Calculated properties

[TASK] InAl4AsSb4 (space group I-4), at 1 GPa: effective mass of electrons = 0.30 m0
[rev-vdW-DF2] As₄Se₂S₃ (space group C2/c): effective mass of electrons = 0.54 m0
[mBEEF] CdKRbO₂ (space group I4mm), ε_biax = +3% in the (001) plane: effective mass of electrons = 0.72 m0
[MGGAC] calcium iodide (space group Pnma): effective mass of electrons = 0.76 m0
[PBEsol] RhCaO₆Br (space group P312) (remark: doubtful: two programs disagree under PBEsol): effective mass of electrons = 1.66 m0
[PBEsol+D3(BJ)] C₁₂H₈N₂O₄ (space group P1̄), 1 GPa: effective mass of electrons = 0.94 m0
[r2SCAN] α-quartz GeO2 (space group P3121), +0.75% uniaxial strain along [1-100]: effective mass of electrons = 0.41 m0
[HSE06] Au₂RbPSe₄ (space group I222), ε_biax = +0.75% in the (001) plane (remark: doubtful): effective mass of electrons = 0.36 m0
[LDA] SnKRbCl₆ (space group I4̄): effective mass of electrons = 0.52 m0
[r2SCAN] Ag2HfSeO6 (space group Fm-3m), on the lattice of Ag2HfTeO6 (remark: doubtful): effective mass of electrons = 0.30 m0
[r2SCAN] Y2NiZnO6 (space group R-3): effective mass of electrons = 2.38 m0
[HSE06+D3(BJ)] RbAs4N3O6 (space group P6/mmm): effective mass of electrons = 0.41 m0